Computed values

DD-r2SCAN gives substitutional carbon on the silicon site complexed with the oxygen vacancy in alpha-quartz silicon(IV) oxide in #154 (ground-state configuration in each charge state) (remark: the supercell may bias an open shell's anisotropy; depends on the cell's size; not checked against measurements) a lowest diagonal component of the elastic dipole tensor in its principal axes, for charge state -1 and a Fermi level at the valence band edge (positive if it swells the crystal) of -16.5 eV, an elastic dipole tensor, middle principal component, q = -1, E<sub>F</sub> at VBM, positive if the defect expands the lattice of -9.4 eV and a maximum principal elastic dipole, charge -1, E<sub>F</sub> − E<sub>VBM</sub> = 0 (positive for expansion) of 6.8 eV.
r2SCAN meta-GGA gives substitutional tellurium on the silicon site complexed with the silicon vacancy in 4H-carborundum (at the global minimum of its migration energy profile) (remark: a rival form or path lies close; the supercell may bias an open shell's anisotropy; not checked against measurements) a lowest diagonal component of the elastic dipole tensor in its principal axes, for charge state +1 and a Fermi level at the valence band edge (positive if it swells the crystal) of -16.3 eV, an elastic dipole tensor, middle principal component, q = +1, E<sub>F</sub> at VBM, positive if the defect expands the lattice of 2.1 eV and a maximum principal elastic dipole, charge +1, E<sub>F</sub> − E<sub>VBM</sub> = 0 (positive for expansion) of 12.9 eV.
HSE06 hybrid DFT predicts that a titanium interstitial defect in α-gallium mononitride (ground-state configuration in each charge state) (remark: not checked against measurements) has a lowest diagonal component of the elastic dipole tensor in its principal axes, for charge state +3 and a Fermi level at the valence band edge (positive if it swells the crystal) of 14.3 eV, an elastic dipole tensor, middle principal component, q = +3, E<sub>F</sub> at VBM, positive if the defect expands the lattice of 23.4 eV and a maximum principal elastic dipole, charge +3, E<sub>F</sub> − E<sub>VBM</sub> = 0 (positive for expansion) of 23.6 eV.
HSE06 hybrid DFT gives a hydrogen interstitial defect in rhombohedral lanthanum aluminium oxide (at the global minimum of its migration energy profile) (remark: rough, as the host's stress is far from linear; a rival form or path lies close; not checked against measurements) a lowest diagonal component of the elastic dipole tensor in its principal axes, for charge state +1 and a Fermi level at the valence band edge (positive if it swells the crystal) of 1.2 eV, an elastic dipole tensor, middle principal component, q = +1, E<sub>F</sub> at VBM, positive if the defect expands the lattice of 3.2 eV and a maximum principal elastic dipole, charge +1, E<sub>F</sub> − E<sub>VBM</sub> = 0 (positive for expansion) of 11.0 eV.